DFT results

Heusler ZrRu₂Sn by HISS -> lowest optical phonon at the zone centre (negative if imaginary) 194.8 cm⁻¹
RbNaTe (P4/nmm) by PBEsol (remark: doubtful) -> lowest optical phonon at the zone centre (negative if imaginary) 51.38 cm⁻¹
Y₂Sc₂Si₂N (I4/mmm) by PET-OMat-S (machine-learned potential) -> lowest optical phonon at the zone centre (negative if imaginary) 110.3 cm⁻¹
NaRhTe2 (P-3m1) by PET-MAD-S 1.6 (machine-learned potential) -> lowest optical phonon at the zone centre (negative if imaginary) 111.7 cm⁻¹, mean lattice thermal conductivity at 300 K 4.920 W/(m K), lattice thermal conductivity across the c axis at 300 K 6.690 W/(m K), lattice thermal conductivity along the c axis at 300 K 1.380 W/(m K), mean lattice thermal conductivity at 300 K with a single isotope of each element 4.997 W/(m K)
PtNO₂F₆ (Cmmm), under 3 GPa pressure by rVV10 -> lowest optical phonon at the zone centre (negative if imaginary) -42.60 cm⁻¹
Sr₂CdIn₃ (Cm) by PET-OMat-S (machine-learned potential) -> lowest optical phonon at the zone centre (negative if imaginary) 50.53 cm⁻¹
Pt₂AgAu (P2/m), biaxially strained by +1% in the (001) plane by PBEsol -> lowest optical phonon at the zone centre (negative if imaginary) 74.30 cm⁻¹
Mn₂B₂Si (Cmmm), biaxially strained by -2.4% in the (001) plane by r2SCAN -> lowest optical phonon at the zone centre (negative if imaginary) 197.5 cm⁻¹
W₃Ta₈Mo (Immm) by r2SCAN -> lowest optical phonon at the zone centre (negative if imaginary) 101.7 cm⁻¹
ZrTi3S7Se (P3m1), on the lattice of ZrSn3S7Se by r2SCAN+rVV10 -> lowest optical phonon at the zone centre (negative if imaginary) -63.31 cm⁻¹
GaAlTe2 (Pnma) by r2SCAN -> lowest optical phonon at the zone centre (negative if imaginary) 23.44 cm⁻¹, mean lattice thermal conductivity at 300 K 1.280 W/(m K), mean lattice thermal conductivity at 300 K with a single isotope of each element 1.287 W/(m K)
Mo₂Si₃C₅ (R3m), under uniaxial strain of -0.5% in the [0001] direction by r2SCAN -> lowest optical phonon at the zone centre (negative if imaginary) 78.06 cm⁻¹
L10 CoPt by PBEsol -> lowest optical phonon at the zone centre (negative if imaginary) 162.4 cm⁻¹
SrMg₂Sn₂ (I4/mmm), under uniaxial strain of -1.2% in the [110] direction by MACE-MPA-0 (machine-learned potential) -> lowest optical phonon at the zone centre (negative if imaginary) 49.29 cm⁻¹
Li₂GaRhO₄ (P2/m) by PBEsol -> lowest optical phonon at the zone centre (negative if imaginary) 163.8 cm⁻¹, mean electronic relative permittivity 5.153, long-wavelength refractive index (mean over directions) 2.270
Ag5SnSb (P4/mmm) by PET-OMat-S (machine-learned potential) (remark: doubtful: it relaxed to a cell whose proportions differ from the given one's by over 8%) -> lowest optical phonon at the zone centre (negative if imaginary) 52.63 cm⁻¹
SnSeS₄ (P2/m), under 4 GPa pressure by rVV10 -> lowest optical phonon at the zone centre (negative if imaginary) 47.83 cm⁻¹
alpha-Ta2C (P-3m1) by vdW-DF-C09 -> lowest optical phonon at the zone centre (negative if imaginary) 129.8 cm⁻¹
La₄Ti₃O₁₂ (R3̄), biaxially strained by +1.2% in the (112̄0) plane by r2SCAN -> lowest optical phonon at the zone centre (negative if imaginary) 73.92 cm⁻¹, mean electronic relative permittivity 5.474, long-wavelength refractive index (mean over directions) 2.340
LiCaP (P6₃/mmc) by PBEsol+D3 -> lowest optical phonon at the zone centre (negative if imaginary) 72.88 cm⁻¹
Cs₂Ca₂AsP (P4mm) by PET-OMAD-S (machine-learned potential) -> lowest optical phonon at the zone centre (negative if imaginary) 45.56 cm⁻¹, mean lattice thermal conductivity at 300 K 1.311 W/(m K), lattice thermal conductivity across the c axis at 300 K 1.643 W/(m K), lattice thermal conductivity along the c axis at 300 K 0.646 W/(m K), mean lattice thermal conductivity at 300 K with a single isotope of each element 1.323 W/(m K)
Ti₃Co (P6₃/mmc), fixed Ti₃Ga cell by PBEsol -> lowest optical phonon at the zone centre (negative if imaginary) -153.5 cm⁻¹
α-BaHfP₂O₈, uniaxial [001] strain of +1.5%, laterally clamped by r2SCAN -> lowest optical phonon at the zone centre (negative if imaginary) 41.58 cm⁻¹, mean electronic relative permittivity 2.810, long-wavelength refractive index (mean over directions) 1.676
NbZn2Ga (P4/mmm), -2.25% uniaxial strain along [100] by r2SCAN -> lowest optical phonon at the zone centre (negative if imaginary) 147.0 cm⁻¹
CuAu-ordered copper indium sulfide (P4̄m2) by PET-OMat-S (machine-learned potential) -> lowest optical phonon at the zone centre (negative if imaginary) 63.89 cm⁻¹
Ba₂SrWO₆ (Fm3̄m), fixed Ba₂SrSeO₆ cell by PBEsol -> lowest optical phonon at the zone centre (negative if imaginary) -173.7 cm⁻¹, mean electronic relative permittivity 4.596, long-wavelength refractive index (mean over directions) 2.144, birefringence (extraordinary less ordinary index) 0.000
Ta₅V (P4/mmm), under uniaxial strain of -3% in the [110] direction by PET-OMat-S (machine-learned potential) -> lowest optical phonon at the zone centre (negative if imaginary) 48.72 cm⁻¹
KY₂NbO₆ (C2/m), fixed KLa₂NbO₆ cell by HSE06 -> lowest optical phonon at the zone centre (negative if imaginary) -60.66 cm⁻¹
Ga₃AlN₃Sb (Cm) by PET-OMat-S (machine-learned potential) -> lowest optical phonon at the zone centre (negative if imaginary) 110.4 cm⁻¹
YScO₃ (yttrium scandate) (Imma), under 5 GPa pressure by r2SCAN -> lowest optical phonon at the zone centre (negative if imaginary) -108.2 cm⁻¹, mean electronic relative permittivity 4.359, long-wavelength refractive index (mean over directions) 2.088
TiTaCo2Si2 (Amm2), -3.6% biaxial strain in the (010) plane by PBEsol -> lowest optical phonon at the zone centre (negative if imaginary) 95.54 cm⁻¹
LiNbO3-type zinc metatitanate, uniaxial [11̄00] strain of +1.6%, laterally clamped by PBEsol -> lowest optical phonon at the zone centre (negative if imaginary) 117.4 cm⁻¹, mean electronic relative permittivity 6.143, long-wavelength refractive index (mean over directions) 2.478